ordered Sn0.5Si0.5O2 [Pc, No. 7], (001) biaxial strain, ε = -1%; LDA; elastic strain energy 0.940 meV/atom; mean biaxial stress (tension positive) -0.629 GPa
V3Pb [P63/mmc], +1% biaxial strain in the (0001) plane, other dimensions held; PET-OMat-S (machine-learned potential); elastic strain energy 2.133 meV/atom; mean biaxial stress (tension positive) 2.011 GPa
ZrTi2CrC4 [C2/m, No. 12], (001) biaxial strain, ε = -0.5%; PET-OMat-S (machine-learned potential); elastic strain energy 0.806 meV/atom; mean biaxial stress (tension positive) -2.451 GPa
Co3PdSi4 [R3], +1% biaxial strain in the (10-10) plane; GFN1-xTB (tight binding); elastic strain energy 1.662 meV/atom; mean biaxial stress (tension positive) 2.068 GPa
Co2Ni3Si10 [C2/m, No. 12], (001) biaxial strain, ε = +2%; PET-OMat-S (machine-learned potential); elastic strain energy 5.588 meV/atom; mean biaxial stress (tension positive) 3.541 GPa
BeZnS2 [R3m, No. 160], (0001) biaxial strain, ε = +3%; MACE-MPA-0 (machine-learned potential); elastic strain energy 15.37 meV/atom; mean biaxial stress (tension positive) 4.575 GPa
CuGaBr4 [C2/m, No. 12], +1% [010] uniaxial strain, lateral dimensions fixed; SevenNet-l3i5+D3(BJ) (machine-learned potential); elastic strain energy 0.513 meV/atom; uniaxial stress σ (positive in tension) 0.641 GPa
ordered In0.75Ga0.25N [Pm, No. 6], (001) biaxial strain, ε = +2%; PBEsol+D3(BJ); elastic strain energy 7.888 meV/atom; mean biaxial stress (tension positive) 4.322 GPa
Ga2AlAs3 [P3m1], +1.6% biaxial strain in the (0001) plane; PBEsol; elastic strain energy 5.528 meV/atom; mean biaxial stress (tension positive) 2.396 GPa
CdSiNSb [P3m1, No. 156], +1.5% uniaxial deformation along [1-100]; PBE; elastic strain energy 1.410 meV/atom; uniaxial stress σ (positive in tension) 1.463 GPa
RuNiAl2 [P4/mmm], +3.6% uniaxial strain along [001]; PET-OMat-S (machine-learned potential); elastic strain energy 10.51 meV/atom; uniaxial stress σ (positive in tension) 6.909 GPa
Ga7N2P5 [R3m, No. 160], (0001) biaxial strain, ε = +1.5%; LDA; elastic strain energy 4.961 meV/atom; mean biaxial stress (tension positive) 2.986 GPa